{"formula": "HfO2", "sg": "Pca2_1, #29", "case": "zirconium incorporated on the hafnium sublattice, charge -1, spin 1/2, about C1 symmetry, nucleus: Hf with 7 O at 2.06 to 2.22 Å, 3.51 Å from the atom with the most spin", "xc": "PBEsol on HSE06 geometries", "remark": "the electron may be partly the host's own", "net spin on the atom (in its Voronoi cell) [electrons]": 0.021}